Calculated properties

Task: estimate the DD-RSH-CAM result for Mn on the Zr site (Mn_{Zr}) in ordered Hf0.5Zr0.5O2 (Cmmm) (remark: this method missed its lab check on levels).
Answer: ZPL (e⁻ capture at q = -1) 3.55 eV, reorganization energy for electron capture by the q = -1 defect 1.74 eV, avg. phonon energy (e⁻ capture at q = -1) 73 meV, Huang–Rhys factor (lower bound) for electron capture in the -1 charge state 23.8, classical barrier for electron capture by multiphonon emission at a center of charge -1 0.47 eV and peak emission energy Eem for electron capture at charge -1 (if radiative) 1.81 eV

Q: What does HSE06 give for Ba on the Al site (Ba_{Al}) in ordered Ga0.5Al0.5Sb (P-4m2) (atomically ordered alloy) (remark: a charge may not be stable; not checked against measurements)?
A: The ZPL (e⁻ capture at q = 0) is 0.71 eV, the reorganization energy for electron capture by the q = 0 defect is 0.30 eV, the avg. phonon energy (e⁻ capture at q = 0) is 11 meV, the classical barrier for electron capture by multiphonon emission at a center of charge 0 is 0.14 eV, the peak emission energy Eem for electron capture at charge 0 (if radiative) is 0.41 eV and the emission FWHM at room temperature for electron capture in charge state 0 is 0.30 eV.

Task: estimate the r2SCAN+rVV10 with HSE06 band edges result for Mo on the Sb site (Mo_{Sb}) in stibnite Sb2S3 (4c Wyckoff site, 5 S neighbors, mean distance 2.70 Å) (remark: a charge may not be stable).
Answer: ZPL (e⁻ capture at q = +1) 1.08 eV, reorganization energy for electron capture by the q = +1 defect 0.28 eV, avg. phonon energy (e⁻ capture at q = +1) 27 meV, Huang–Rhys factor (lower bound) for electron capture in the +1 charge state 10.5, classical barrier for electron capture by multiphonon emission at a center of charge +1 0.57 eV and emission FWHM at room temperature for electron capture in charge state +1 0.30 eV

Task: estimate the r2SCAN with HSE06 band edges result for interstitial Ta in Ga7AlAs8 (F-43m) (an ordered alloy) (remark: a lower state may be missing).
Answer: ZPL for capture of a valence-band hole (initial charge state +1) 0.77 eV, E_rel (h⁺ capture at q = +1) 0.13 eV and emission linewidth at room temperature for hole capture by the +1 charge state 0.20 eV